First-principles data

| Formula | Space group | System | Functional | Result |
|---|---|---|---|---|
| LuWO$_4$ | No. 15 | - | PET-OMat-S (machine-learned potential) | lowest optical phonon at the zone centre (negative if imaginary) 100.0 cm⁻¹ |
| Ba2SrMgTe4 | P2/m | - | DFT (PBEsol) | lowest optical phonon at the zone centre (negative if imaginary) 40.81 cm⁻¹ |
| FeMoS4Cl | P4/nmm | - | rVV10 | lowest optical phonon at the zone centre (negative if imaginary) -89.74 cm⁻¹ |
| Cr$_3$Co | No. 223 | - | DFT (PBEsol) | lowest optical phonon at the zone centre (negative if imaginary) 148.6 cm⁻¹ |
| Zr$_2$GeC MAX phase | No. 194 | - | PET-OMat-S (machine-learned potential) | lowest optical phonon at the zone centre (negative if imaginary) 73.28 cm⁻¹ |
| ZrAg$_3$S$_4$ | No. 215 | - | DFT (PBEsol) | lowest optical phonon at the zone centre (negative if imaginary) 40.55 cm⁻¹ |
| CCl$_3$F$_3$Pb | No. 12 | - | rVV10 | lowest optical phonon at the zone centre (negative if imaginary) -35.44 cm⁻¹ |
| Zr$_4$Ti$_4$Ag$_3$Hg | No. 107 | - | SevenNet-l3i5 (machine-learned potential) | lowest optical phonon at the zone centre (negative if imaginary) 31.95 cm⁻¹ |
| C$_{20}$H$_{16}$Cl$_4$Cu$_4$N$_4$ | No. 2 | - | r²SCAN+D3(BJ) | lowest optical phonon at the zone centre (negative if imaginary) 37.33 cm⁻¹ |
| BaZnHgGa2 | Imm2 | - | PET-OMAD-S (machine-learned potential) | lowest optical phonon at the zone centre (negative if imaginary) 48.34 cm⁻¹ |
| GaAl$_4$BP$_6$ | No. 156 | - | DFT (PBEsol) | lowest optical phonon at the zone centre (negative if imaginary) 57.99 cm⁻¹ |
| Ca$_2$CeIr | No. 63 | - | SevenNet-0 (machine-learned potential) | lowest optical phonon at the zone centre (negative if imaginary) 41.08 cm⁻¹ |
| InGa$_4$P$_4$Sb | No. 8 | - | SevenNet-l3i5 (machine-learned potential) | lowest optical phonon at the zone centre (negative if imaginary) 66.06 cm⁻¹ |
| antifluorite magnesium silicide | - | +2.4% axial strain in the [111] direction | optB88-vdW | lowest optical phonon at the zone centre (negative if imaginary) 246.1 cm⁻¹ |
| SiSn | F-43m | +0.75% biaxial strain in the (111) plane | DFT (r2SCAN) | lowest optical phonon at the zone centre (negative if imaginary) 343.7 cm⁻¹ |
| Tl4CdHgS4 | P2/m | - | DFT (r2SCAN) | lowest optical phonon at the zone centre (negative if imaginary) 12.08 cm⁻¹; onset of strong absorption (10 per μm) 2.219 eV; reflectance at 589 nm 31.70 %; refractive index at 589 nm 3.531; extinction coefficient at 589 nm 0.388; refractive index at 193 nm 1.207 |
| BaTi$_2$ZrO$_6$ | No. 123 | - | SevenNet-0 (machine-learned potential) | lowest optical phonon at the zone centre (negative if imaginary) -185.5 cm⁻¹ |
| Al3MoC4 | R-3m | - | PET-MAD-S 1.6 (machine-learned potential) | lowest optical phonon at the zone centre (negative if imaginary) -116.2 cm⁻¹ |
| C$_{12}$H$_4$Br$_4$O$_2$ | No. 14 | - | rVV10 | lowest optical phonon at the zone centre (negative if imaginary) 34.03 cm⁻¹ |
| BiCrI$_6$ | No. 5 | - | rVV10 | lowest optical phonon at the zone centre (negative if imaginary) 27.70 cm⁻¹ |
| CaPt$_2$ZnSi | No. 129 | - | DFT (PBEsol) | lowest optical phonon at the zone centre (negative if imaginary) 56.60 cm⁻¹ |
| Ag$_2$MnTeO$_6$ | No. 146 | - | SevenNet-0+D3(BJ) (machine-learned potential) | lowest optical phonon at the zone centre (negative if imaginary) 78.30 cm⁻¹ |
| Nb5MoPt4 | P4/mmm | - | SevenNet-l3i5 (machine-learned potential) | lowest optical phonon at the zone centre (negative if imaginary) 46.00 cm⁻¹ |
| monoclinic benzene (C$_6$H$_6$) | - | at p = 1.5 GPa | PET-OMAD-S+D3(BJ) (machine-learned potential) | lowest optical phonon at the zone centre (negative if imaginary) 60.56 cm⁻¹ |
| PdCuSn | No. 129 | - | MACE-MPA-0 (machine-learned potential) | lowest optical phonon at the zone centre (negative if imaginary) 56.01 cm⁻¹ |
| Ti2TaIr | P42/mmc | - | PET-MAD-S 1.6 (machine-learned potential) | lowest optical phonon at the zone centre (negative if imaginary) 104.0 cm⁻¹ |
| SbTlF$_6$ | No. 148 | - | DFT (PBEsol) | lowest optical phonon at the zone centre (negative if imaginary) 50.05 cm⁻¹; mean electronic relative permittivity 2.231; long-wavelength refractive index (mean over directions) 1.494; birefringence (extraordinary less ordinary index) 0.030 |
| In3GaAs2Sb2 | Pmm2 | - | PET-MAD-S 1.6 (machine-learned potential) | lowest optical phonon at the zone centre (negative if imaginary) 38.37 cm⁻¹ |
| Ti$_5$N$_4$ | No. 166 | - | PET-MAD-S 1.6 (machine-learned potential) | lowest optical phonon at the zone centre (negative if imaginary) 87.94 cm⁻¹ |
| HfCu$_4$Cd | No. 216 | - | MACE-MPA-0 (machine-learned potential) | lowest optical phonon at the zone centre (negative if imaginary) 86.53 cm⁻¹ |
| Ta$_2$Nb$_3$Ag | No. 65 | - | MACE-MPA-0 (machine-learned potential) | lowest optical phonon at the zone centre (negative if imaginary) 49.05 cm⁻¹ |
| V$_3$Mo$_4$ | No. 139 | - | PET-OMAD-S (machine-learned potential) | lowest optical phonon at the zone centre (negative if imaginary) 74.25 cm⁻¹ |